Formula  Symmetry  Case  Functional  Remark  Result
bare Ir(111) surface  -  Co atom (in C2CoNO3; bonded to 2 C and N, and to 2 Ir of the surface) of reacted Co(CO)3(NO) (split into C2CoNO3 (on Ir) and CO (on Ir)), surface coverage 0.98 nm⁻²  PBEsol ΔSCF on r2SCAN+rVV10 geometries  not checked against measurements; other products may be lower; less sure for a transition metal in a compound  ΔBE(Co 2p3/2) vs. Co bonded to N and 3 C in Co(CO)<sub>3</sub>(NO)(g) (adsorbate-free surface work function added) -3.10 eV
Al  Fm-3m  interstitial F next to a vacancy of Al  r²SCAN  not checked against measurements  formation energy above that of the most favorable F site 0.00 eV
substitutional ruthenium on an tungsten site in a-WN  -  averaged over sites  r²SCAN  not checked against measurements; a learned potential made the glass; sites were chosen for an easy hop of the host's atom  E<sub>bind</sub> to an adjacent W vacancy (> 0 for attraction) -0.34 eV; vacancy-hop activation energy relative to W self-diffusion (migration barrier difference minus binding energy) -0.10 eV
bare Mo(110) surface  -  C atom (bonded to 3 H and C; one of 2 alike) of intact adsorbed iPrOH, surface coverage 0.89 nm⁻²  PBEsol ΔSCF on r2SCAN+rVV10 geometries  not checked against measurements; the hole is probably overscreened in this small cell  core-level C 1s binding-energy shift (relative to C bonded to 3 H and C in gaseous iPrOH, a mean over 2 such atoms, after adding the adsorbate-free surface's work function) -0.50 eV